Simulation summary

We ran r2SCAN on the (100) face of AlGeO5Y (space group Pbam) (top layer 2 O, then Ge, 2 O, Y and Al2O2) and found that its surface energy per unit area is 2.06 J m-2. When the (010) face of InS6Sm3 (space group Pnnm) (top layer Sm, then S and S) is calculated with r2SCAN, the surface energy per unit area is 0.94 J m-2.